With r2SCAN+rVV10, we obtain for a neutral Ca vacancy in Ca5MgO6 [C2/m] a change of the net moment by a vacancy of 1.74 μB.
With r²SCAN, we obtain for a neutral vacancy on the oxygen sublattice in BaSiTeO₆ [P312] a change of the net moment by a vacancy of 0.00 μB.
With r²SCAN, we obtain for a neutral vacancy on the magnesium sublattice in Li₂MgGeO₄ [Pmn2₁] a change of the net moment by a vacancy of 2 μB.
With r2SCAN+U, we obtain for a neutral Ni vacancy in MgNiSiO4 [Imma] a change of the net moment by a vacancy of 0.49 μB.
With r2SCAN+rVV10, we obtain for a neutral vacancy on the cadmium sublattice in CdInSbTe [Pmm2] (remark: unsure) a change of the net moment by a vacancy of 0.00 μB.
Calculations on a neutral vacancy on the cadmium sublattice in ordered CdTe₀.₅Se₀.₅ [P4̄m2] with r2SCAN+rVV10 yield a change of the net moment by a vacancy of 0.00 μB.
With r²SCAN, we obtain for a neutral vacancy on the indium sublattice in ordered InSb₀.₅P₀.₅ [I4̄2d] a change of the net moment by a vacancy of 0.00 μB.
With r²SCAN, we obtain for a neutral vacancy on the cobalt sublattice in L21 Co₂FeAl a change of the net moment by a vacancy of -1.63 μB.
With r²SCAN, we obtain for a neutral vacancy on the oxygen sublattice in Ca₂LaRuO₆ [Pc] a change of the net moment by a vacancy of 1.99 μB.
Calculations on a neutral vacancy on the oxygen sublattice in ecandrewsite (ZnTiO₃) with HSE06 yield a change of the net moment by a vacancy of 0.00 μB.
Calculations on a neutral vacancy on the selenium sublattice in RbTlHfSe₃ [P2₁/m] with r2SCAN+rVV10 yield a change of the net moment by a vacancy of 0.96 μB.
Calculations on a neutral Zn vacancy in ZnAl2S4 [Fd-3m] with r²SCAN yield a change of the net moment by a vacancy of 1.97 μB.